bixbyite In2O3, complex of a Zr-for-In substitution and an interstitial F atom, charge +1, spin 1/2, on the In site with 6 O at a mean 2.19 Å, about C1 symmetry, nucleus: In with 6 O at 2.09 to 2.23 Å, 2.13 Å from the atom with the most spin by hybrid DFT (HSE06) (remark: a lower, rearranged state exists; the isotropic part lacks core polarization) => isotropic hyperfine coupling constant a_iso for ¹¹⁵In -95.7 MHz, ¹¹⁵In dipolar hyperfine coupling T (A∥ = A_iso + 2T) -2.15 MHz